{"compound": "MoO2Cl2 on unpassivated, bare Rh(111)", "system": "molecular adsorption, coverage 1.01 nm⁻²", "method": "rev-vdW-DF2", "remark": "at best metastable, as a reacted form is lower in r2SCAN+rVV10", "min. d(Mo–Rh), adsorbate Mo to surface Rh [Å]": 2.66}